DFT results

When BiOCl on MgAl2Se4 is calculated with r²SCAN+rVV10 with HSE06 band edges, the electron barrier from the lower sheet into the upper is -1.46 eV.
When BN on PdSe2 is calculated with r²SCAN+rVV10 with HSE06 band edges, the electron barrier from the lower sheet into the upper is 2.62 eV.